With DFT (r2SCAN), we obtain for the tetragonal P42/nmc phase of ZrO2 with Ge on 3.12% of the cation sublattice and charge-uncompensated vacancies on 1.56% of the O sublattice (zero pressure, one Zr31GeO63 SQS) (remark: the same calculation in r2SCAN+rVV10 missed its lab check) a mean static permittivity (at fixed strain) of 50.6, a lowest principal static permittivity (at fixed strain) of 19.4, a middle principal static permittivity (at fixed strain) of 65.3 and a highest principal static permittivity (at fixed strain) of 67.0.

With r2SCAN+rVV10 with PBEsol's Born charges and ε∞, we obtain for perovskite CaZrO3 ((001) film at -1% biaxial strain, space group P21/m, pseudocubic axes a ≤ b, single domain at 0 K and fixed strain) (remark: not checked against measurements) a mean static permittivity of 33.5, a static permittivity normal to the film of 31.5, a static permittivity along a of 25.2, a static permittivity along b of 43.7 and a static permittivity along c of 31.5.

With DFT-PBEsol, we obtain for monoclinic P21/c ZrO2 doped with 25% Ti on the cation sites (zero pressure, one Zr24Ti8O64 SQS) a mean static permittivity (at fixed strain) of 24.6, a lowest principal static permittivity (at fixed strain) of 18.7, a middle principal static permittivity (at fixed strain) of 25.2 and a highest principal static permittivity (at fixed strain) of 29.9.

Calculations on monoclinic Hf0.5Zr0.5O2 (P21/c) with uncompensated O vacancies on 1.56% of O sites (polar-phase (111) in-plane lattice, ε∥ = -2%, this phase in its lowest-energy epitaxial orientation, single quasirandom Hf16Zr16O63 supercell) with DFT (r2SCAN) (remark: not checked against measurements; the monoclinic phase is strongly distorted) yield a mean static permittivity (at fixed strain) of 21.1, a static permittivity normal to the film (at fixed strain, with its long axis at about 55° to the film's normal, its twofold axis at about 55° to the film's normal and the normal within its acute angle) of 20.1, a mean optical permittivity of 4.86, a lowest principal static permittivity (at fixed strain) of 15.6, a middle principal static permittivity (at fixed strain) of 20.8 and a highest principal static permittivity (at fixed strain) of 27.0.

With DFT (LDA), we obtain for P21/c HfO2 co-doped with 3.12% Y and 3.12% Sc on the cation sublattice, charge-compensated by vacancies on 1.56% of O sites (zero pressure, one Hf30YScO63 SQS) a mean static permittivity (at fixed strain) of 17.2, a lowest principal static permittivity (at fixed strain) of 14.3, a middle principal static permittivity (at fixed strain) of 17.9 and a highest principal static permittivity (at fixed strain) of 19.4.

Calculations on perovskite SrTiO3 with 1 Ba for Sr in 4 formula units ((001) film clamped to the lattice of SrMoO3, space group Pmm2, pseudocubic axes a ≤ b, single domain at 0 K and fixed strain) with r2SCAN+rVV10 with PBEsol's Born charges and ε∞ (remark: this method missed its lab check; for one orientation of the dopants; the cell is polar, so this may be a frozen ferroelectric's response; omits the quantum motion that keeps real SrTiO3 non-polar) yield a mean static permittivity of 132, a static permittivity normal to the film of 238, a static permittivity along a of 79.1, a static permittivity along b of 79.1 and a static permittivity along c of 238.

Calculations on monoclinic (P21/c) Hf0.5Zr0.5O2 with Y on 12.5% of the cation sites and W on 6.25% of the cation sites (stress-free, one quasi-random Hf13Zr13Y4W2O64 cell) with hybrid DFT (HSE06) yield a mean static permittivity (at fixed strain) of 19.5, a lowest principal static permittivity (at fixed strain) of 15.7, a middle principal static permittivity (at fixed strain) of 20.4 and a highest principal static permittivity (at fixed strain) of 22.5.

Calculations on Al-doped monoclinic HfO2 (P21/c) with Al on 6.25% of cation sites and charge-compensating vacancies on 1.56% of O sites (polar-phase (001) in-plane lattice, ε∥ = +1%, this phase in its lowest-energy epitaxial orientation, single quasirandom Hf30Al2O63 supercell) with r2SCAN+rVV10 (remark: not checked against measurements) yield a mean static permittivity (at fixed strain) of 16.8, a static permittivity normal to the film (at fixed strain, with its long axis in the film's plane and its twofold axis in the film's plane) of 19.4, a mean optical permittivity of 4.47, a lowest principal static permittivity (at fixed strain) of 14.1, a middle principal static permittivity (at fixed strain) of 16.8 and a highest principal static permittivity (at fixed strain) of 19.5.

With DFT-PBEsol, we obtain for monoclinic (P21/c) ZrO2 with Ge on 6.25% of the cation sites (clamped to the polar phase's (001) plane at 0% biaxial strain, in its own lowest orientation, one quasi-random Zr30Ge2O64 cell) (remark: not checked against measurements) a mean static permittivity (at fixed strain) of 21.1, a static permittivity normal to the film (at fixed strain, with its long axis along the film's normal and its twofold axis in the film's plane) of 17.6, a mean optical permittivity of 5.32, a lowest principal static permittivity (at fixed strain) of 17.5, a middle principal static permittivity (at fixed strain) of 22.7 and a highest principal static permittivity (at fixed strain) of 23.1.

With DFT-PBEsol, we obtain for rutile TiO2 with 2 Ti replaced by Al and 1 oxygen vacancy in a supercell of 16 formula units (lowest-energy arrangement considered, +1% biaxial epitaxial strain, (110) film, space group Cm, ideal rutile axes ordered a ≤ b, single-domain state at 0 K with strain held fixed) (remark: the same calculation in r2SCAN+rVV10 missed its lab check; the rutile cell can't hold a distortion that may lower it; for one orientation of the dopants; the cell is polar, so this may be a frozen ferroelectric's response; undoped rutile TiO2 comes out much too soft) a mean static permittivity of 123, a static permittivity normal to the film of 71.4, a static permittivity along a of 110, a static permittivity along b of 110 and a static permittivity along c of 148.

With DFT (r2SCAN), we obtain for P21/c-phase Hf0.5Zr0.5O2 with 3.12% of the cation sites taken by Ta and 1.56% of the anion sites taken by N (zero pressure, one Zr16Hf15TaO63N SQS) a mean static permittivity (at fixed strain) of 19.1, a lowest principal static permittivity (at fixed strain) of 15.9, a middle principal static permittivity (at fixed strain) of 19.7 and a highest principal static permittivity (at fixed strain) of 21.6.

Calculations on Ti-alloyed polar Pca2₁ ZrO2 with Ti on 18.8% of cation sites (zero pressure, one Zr26Ti6O64 SQS) with DFT (r2SCAN) yield a mean static permittivity (at fixed strain) of 33.2, a static permittivity along the long axis a (at fixed strain) of 24.2, a static permittivity along b (at fixed strain) of 36.8 and a static permittivity along the polar axis c (at fixed strain) of 38.5.

Calculations on monoclinic P21/c ZrO2 doped with 6.25% Ce on the cation sites (polar-phase (001) in-plane lattice, ε∥ = 0%, this phase in its lowest-energy epitaxial orientation, single quasirandom Zr30Ce2O64 supercell) with DFT (LDA) (remark: not checked against measurements) yield a mean static permittivity (at fixed strain) of 20.3, a static permittivity normal to the film (at fixed strain, with its long axis along the film's normal and its twofold axis in the film's plane) of 16.9, a mean optical permittivity of 5.46, a lowest principal static permittivity (at fixed strain) of 16.7, a middle principal static permittivity (at fixed strain) of 21.3 and a highest principal static permittivity (at fixed strain) of 22.7.

Calculations on P21/c Hf0.5Zr0.5O2 co-doped with 12.5% Al and 6.25% Ti on the cation sublattice, charge-compensated by vacancies on 3.12% of O sites (zero pressure, one Hf13Zr13Al4Ti2O62 SQS) with DFT (LDA) yield a mean static permittivity (at fixed strain) of 18.3, a lowest principal static permittivity (at fixed strain) of 15.8, a middle principal static permittivity (at fixed strain) of 18.7 and a highest principal static permittivity (at fixed strain) of 20.3.

Calculations on polar orthorhombic (Pca21) ZrO2 ((111) film at -1% biaxial strain) with DFT (LDA) (remark: not checked against measurements) yield a mean static permittivity (at fixed strain) of 23.9, a static permittivity normal to the film (at fixed strain) of 24.5, a mean optical permittivity of 5.51, a static permittivity along the long axis a (at fixed strain) of 20.7, a static permittivity along b (at fixed strain) of 25.8 and a static permittivity along the polar axis c (at fixed strain) of 25.0.

Calculations on Pca2₁ ZrO2 with 3.12% Mg on cation sites, compensated by vacancies on 1.56% of O sites ((111) film, equibiaxial strain +1%, one SQS realization, cell contents Zr31MgO63) with r2SCAN+rVV10 (remark: not checked against measurements) yield a mean static permittivity (at fixed strain) of 26.1, a static permittivity normal to the film (at fixed strain) of 25.9, a mean optical permittivity of 4.97, a static permittivity along the long axis a (at fixed strain) of 21.6, a static permittivity along b (at fixed strain) of 27.8 and a static permittivity along the polar axis c (at fixed strain) of 28.9.